Computed values

We ran SevenNet-l3i5 (machine-learned potential) on MgZr2Al (P4/mmm) and found that its V/N is 20.7 Å³/atom.
When BiSbAs2 (R3m) (-1% uniaxial strain along [1-100]) is calculated with r²SCAN+D3(BJ) (remark: without LO-TO splitting), the highest-frequency Γ mode without LO–TO splitting is 221 1/cm.
When ordered Ba0.2Ca0.8Te (C2/m) ((001) in-plane biaxial strain of -4.5%) is calculated with MACE-MPA-0 (machine-learned potential), the V/N is 33.0 Å³/atom.
We ran PBEsol on CaAg2GaS4 (I-42m) (on the lattice of SrAg2GaS4) and found that its electronic density of states near the Fermi level (within about 0.2 eV) is 0.325 states/eV per atom.
When Cd2Mg2SSe3 (P3m1) is calculated with LDA, the theoretical min. direct gap is 1.039 eV.
When BrCl2F6K3 (C2/m) is calculated with PET-MAD-S 1.6 (machine-learned potential), the bulk modulus is 17 GPa.
When CdPSb (I2_12_12_1) is calculated with HSE06, the V/N is 26.7 Å³/atom.
We ran HSE06 on Pb3Te5Zn2 (I-4m2) and found that its V/N is 39.2 Å³/atom.
When CoPt5 (P-62m) is calculated with HSE06 (remark: doubtful: the run may have ended in a false, metastable or unconverged electronic or spin state), the electronic density of states near the Fermi level (within about 0.2 eV) is 0.714 states/eV per atom, the spin polarization P close to the Fermi level is -61.81 % and the highest spin moment of any atom is 2.532 μB.
When PbS4Sb2 (R-3m) is calculated with LDA, the theoretical band gap is 0.15 eV. When PbS4Sb2 (zinkenite, orthorhombic) is measured, the band gap is 1.38 eV (77 K, photoconductivity spectra).
We ran r2SCAN on Na2LaScSeS3 (Pm) (remark: without LO-TO splitting) and found that its highest-frequency Γ mode without LO–TO splitting is 280 1/cm.
When FSY (P6_3mc) is calculated with DSH, the theoretical band gap is 5.18 eV.
When GaLuN5Sc3 (R3m) is calculated with PET-OMat-S (machine-learned potential), the VRH shear modulus G is 102.3 GPa, the modulus of elasticity (Hill average) is 259.7 GPa, the c11 is 368.0 GPa, the c12 is 118.4 GPa, the c13 is 83.58 GPa and the c33 is 383.3 GPa.
We ran rSCAN on MoNbW4 (Amm2) and found that its electronic density of states near the Fermi level (within about 0.4 eV) is 0.422 states/eV per atom.
We ran rMS-RPBEl on Ba3La (I4/mmm) and found that its E_form is 0.21 eV/atom.
We ran MACE-MPA-0 (machine-learned potential) on Ge6S5Se (P-3m1) and found that its minimum optical phonon frequency ω_min at the Γ point (imaginary modes negative) is -85.43 1/cm.